compound	system	method	shortest P-C distance (center to ligand) [Å]	longest P-C distance (center to ligand) [Å]	smallest C-P-C angle [degrees]	largest C-P-C angle [degrees]
gaseous PMe2(tBu)⁺	doublet, cation of: (tert-butyl)dimethylphosphine	ωB97X-D3(BJ)	1.792	1.823	110	114